DFT results

compound & symmetry & case & functional & remark & result & measured \\
\hline
ordered K$_{0.5}$Na$_{0.5}$InPo$_{2}$ & P4/mcc, #124 & - & HSE06 & - & calculated band gap 0.94 eV & - \\
CoPtF$_{6}$ & R$\bar{3}$, #148 & anion: F & r²SCAN & - & reaction energy for hydrolysis to HF -0.21 eV per H₂O & - \\
Ge2SbTe2 & R3m & - & vdW-DF3-opt2 & - & volume 28.1 Å^3/atom & - \\
SrCdHf$_{2}$O$_{6}$ & R3, #146 & - & r²SCAN & - & theoretical density 8.19 g/cm^3; E$_{hull}$ (compound itself excluded from the hull) 35 meV per atom; cohesive energy E$_{c}$ 6.45 eV/atom & - \\
ZnW$_{2}$O$_{6}$ & P4$_{2}$/mnm, #136 & - & HSE06 & - & calculated band gap 1.89 eV & - \\
GdLuNi$_{4}$ & F$\bar{4}$3m, #216 & - & r²SCAN & - & magnetic moment per atom 0.00 μB/atom & - \\
RbNaMg$_{3}$O$_{4}$ & Cm, #8 & - & r²SCAN & - & theoretical density 3.27 g/cm^3; E$_{hull}$ (compound itself excluded from the hull) 56 meV per atom; cohesive energy E$_{c}$ 4.37 eV/atom & - \\
Sr$_{2}$ScNbO$_{6}$ & P2$_{1}$/c, #14 & - & r²SCAN & - & volume 13.1 Å^3/atom & - \\
ScNiPb & P$\bar{6}$2m, #189 & - & r²SCAN & - & volume 18.5 Å^3/atom & - \\
Pt4Se3Cl2 & Pmmm & - & r2SCAN+rVV10 & - & theoretical density 9.20 g/cm^3; E$_{hull}$ (compound itself excluded from the hull) 29 meV per atom; cohesive energy E$_{c}$ 4.35 eV/atom & - \\
Hg$_{3}$TcO$_{6}$ & P$\bar{1}$, #2 & - & r2SCAN+rVV10 & - & elastic shear modulus 7.6 GPa; E 20.9 GPa & - \\
RbCu$_{2}$P & Fd$\bar{3}$m, #227 & - & HSEsol & - & calculated band gap 2.10 eV & - \\
CaBeO$_{2}$ & P2$_{1}$/c, #14 & - & r²SCAN & - & E$_{form}$ -3.04 eV/atom & - \\
Mn$_{2}$PtTe$_{3}$I$_{2}$ & P6$_{3}$/mmc, #194 & transition: Néel & r2SCAN linear response & - & T_N^MFA (linear response) 299 K; linear-response Curie–Weiss temperature Θ$_{CW}$ -314 K; linear-response magnon bandwidth W 32 meV; spin-wave speed c from linear-response exchange parameters 9.4 km s⁻¹ & - \\
Pb$_{2}$VTcO$_{6}$ & P4/mbm, #127 & - & r2SCAN+U & - & volume 12.2 Å^3/atom & - \\
CsFeO$_{3}$ & P6$_{3}$/mmc, #194 & - & r2SCAN+U & - & largest site-resolved magnetic moment 2.65 Bohr magnetons; saturation magnetisation μ_0M_s 0.00 T; magnetic energy difference ΔE = E$_{other}$ − E$_{FM}$ (lowest-energy other order) -152 meV per magnetic atom & - \\
NaZrNSe & Pmmn, #59 & - & r²SCAN & - & magnetic moment per atom 0.00 μB/atom & - \\
sodium orthoantimonate (Na$_{3}$SbO$_{4}$) & P2/c, #13 & - & r²SCAN & - & elastic shear modulus 51.5 GPa; E 127 GPa & - \\
SrRh$_{4}$SbAs$_{2}$ & P4/mmm, #123 & treated as non-magnetic & r²SCAN & - & volume 19.1 Å^3/atom & - \\
ordered Na$_{3}$Ta$_{0.5}$Nb$_{0.5}$Se$_{4}$ & Pm, #6 & - & HSE06 & - & magnetic moment per atom 0.00 μB/atom & - \\
Na$_{4}$Hg$_{3}$F$_{13}$ & P$\bar{1}$, #2 & - & r²SCAN & the magnetic order is undecided & largest site-resolved magnetic moment 0.33 Bohr magnetons; saturation magnetisation μ_0M_s 0.04 T; magnetic energy difference ΔE = E$_{other}$ − E$_{FM}$ (lowest-energy other order) -4 meV per magnetic atom & - \\
strontium hafnate (SrHfO$_{3}$) & R$\bar{3}$c, #167 & - & PBE & - & E$_{form}$ -3.33 eV/atom & SrHfO3 (Pnma): formation enthalpy -426.26 kcal/mol (298 K) \\
CsSiO2(OH) & Cc & - & HSE06 & - & calculated band gap 6.54 eV & - \\
Hf$_{3}$NiB$_{2}$ & Amm2, #38 & - & PBE & - & magnetic moment per atom 0.00 μB/atom & - \\